Compound & System & Theory & Largest local d moment surviving at long times in the paramagnet [Bohr magnetons] & Largest instantaneous d-shell moment m$_{inst}$ [Bohr magnetons] \\
\hline
HfZrVS6 & Cr substituting for V in a sheet, 1 in 4 & PBEsol+DMFT & 2.957 & 3.217 \\